Computed values

| Compound | Case | Theory | Remark | Result |
|---|---|---|---|---|
| pristine (100) face of MgO | ordered monolayer of the carboxylic acid C5H10O2 (R-COOH → RCOO* + H*, R = butyl, H* on a surface anion) | r²SCAN+rVV10 on rev-vdW-DF2 geometries | not checked against measurements; a small difference, which magnifies errors | differential reaction energy per molecule from 3.25 to 3.79 molecules/nm² (negative = favorable) -1.5 eV; differential reaction energy per molecule from 3.79 to 4.55 molecules/nm² (negative = favorable) -2.4 eV |
| amorphous In-Ga-Zn-O (In:Ga:Zn = 5:1:3) | In atom (bonded to 5 O; 3.99 Å from the defect) (the lower in shift of 2 such) at an O vacancy holding two H (charge 0; as two H on metals; the missing O was bonded to 2 In and 2 Zn; nearest metals In at 2.1 Å, Zn at 2.3 Å, In at 2.4 Å, Zn at 2.6 Å and Zn at 3.7 Å) | DFT-r2SCAN | not checked against measurements; a learned potential made the glass; with the core hole its sign may differ | initial-state contribution to the In 1s binding energy shift from the average over In atoms in the defect-free film -0.12 eV; initial-state In 1s core-level shift (CLS) from the same atom's binding energy in the pristine structure -0.27 eV |
| aluminum nitride | N–Zr complex (N_i–Zr_Al), charge +1, spin 1/2, about C1 symmetry, nucleus: Zr with 6 N at 2.03 to 2.66 Å, part of the defect, 2.06 Å from the atom with the most spin | DD-PBE0 on HSE06 geometries | the isotropic part is numerically unsure by about 3 MHz; the isotropic part lacks core polarization | ⁹¹Zr isotropic hyperfine coupling constant 9.22 MHz |
| HF-mediated Ga–As bond scission in the GaAs model cluster Ga(OH)2(H2O)-AsH2 in water | no further explicit waters, etchant at 1 mol/L, a path on which the metal first binds the new group | ωB97M-V/C-PCM//B3LYP-D4 | this method missed its lab check; the change with temperature is unreliable; the metal has fewer neighbors than in many solids, so may react far more easily than its film; the metal may hold too few waters; ωB97M-V's barriers on metals are below measured ones | log10 of the Eyring rate constant per bond (s⁻¹) at 80 °C and 1 M etchant -2.1 |